hydroxylated monoclinic ZrO2(-111), with 4.5 bridging OH per nm², surface Zr atom (bonded to 6 O; 1.4 Å below the adsorbate-free surface's top heavy atom) beside reacted SiMe3Cl (split into C3H9Si (on O) and Cl (on Zr)), coverage 0.75 per nm² | r2SCAN ΔSCF on r2SCAN+rVV10 geometries (remark: its lab check passed, but had no case like this; its calibration, in a metal, may not carry over; other products may be lower; less sure for a transition metal in a compound) | Zr 3d5/2 XPS peak position on a binding-energy scale zeroed at the adsorbate-free surface's vacuum level and calibrated with one measured line: 186.46 eV